* Al(iPr)3 adsorbed on hydroxylated α-Al2O3(0001), with 15.3 bridging OH per nm², adsorbed without dissociation, 0.73/nm²: r2SCAN+rVV10 deformation energy of the surface 0.50 eV, deformation energy of the adsorbate 0.88 eV, interaction energy of the deformed adsorbate and surface -3.05 eV, nonlocal dispersion term of the adsorption energy -0.72 eV